Calculated properties

Si dangling bond (backed by three O) with added S near the interface of SiO2 on Si(001), 3.1 Å into the amorphous SiO2 from interface 1 / HSE (remark: one site in one model; shallow levels aren't counted; a lower structure may be missing) / stable charge state at the Si VBM 0.00 e / stable charge state with the Fermi level at the conduction band minimum of Si -1 e
O vacancy close to the Si(001)/Al₂O₃ interface, 1.4 Å into the amorphous Al2O3 from interface 1, the upper (001) face of Si against Al2O3, at a site bonded to 2 Al + 1 Si / HSE (remark: one site in one model; shallow levels aren't counted; a nearby site is lower; a lower state of another sort isn't counted) / stable charge state at the Si VBM 1 e / stable charge state with the Fermi level at the conduction band minimum of Si 0.00 e